DFT results

Compound; Space group; System; Method; Result
SiSn; P6₃/mmc, #194; -; PBE; "density of states at the Fermi level 0.514 states/eV per atom; mean Fermi velocity 9.691 10⁵ m/s"
cobalt monosilicide; P6₃/mmc, #194; -; PBE; "density of states at the Fermi level 0.847 states/eV per atom; mean Fermi velocity 3.478 10⁵ m/s"
TiZrSe₄; -; two-dimensional structure; GFN1-xTB (tight binding); density of states at the Fermi level 0.426 states/eV per atom
SrCdO2; P4/mmm; -; rVV10; density of states at the Fermi level 0.012 states/eV per atom
Al₄Mg₃; C2/m, #12; under biaxial strain of -1% in the (001) plane; LDA; "density of states at the Fermi level 0.393 states/eV per atom; energy relative to the unstrained cell 1.296 meV/atom; mean in-plane stress, positive in tension -1.297 GPa"